Calculated properties

Task: estimate the r2SCAN+D3(BJ) result for orthorhombic Al₃GaP₂As₂ (Amm2).
Answer: static dielectric constant 10

Q: What does r2SCAN meta-GGA give for trigonal zinc cadmium sulfide (ZnCd₂S₃) (P3̄m1) (remark: doubtful)?
A: The static dielectric constant is 61.

Q: What does DFT (PBEsol) give for monoclinic magnesium beryllium sulfide (Mg₂BeS₃) (Cc)?
A: The static dielectric constant is 7.

Task: estimate the r2SCAN meta-GGA result for tetragonal scandium hafnium tantalum oxide (ScHfTaO₆) (P4₂nm) (+4.5% uniaxial strain along [100], other dimensions held).
Answer: static dielectric constant 40